monoclinic BiBr₃ (C2/m), two-dimensional crystal, number of layers: 1; DFT-LDA; CBM depth below vacuum: 4.23 eV
trigonal Pb₃SSeTe (P3m1), (11-20) facet, thickness t = 8.9 Å; HSE06@PBE; E_vac − E_VBM: 5.16 eV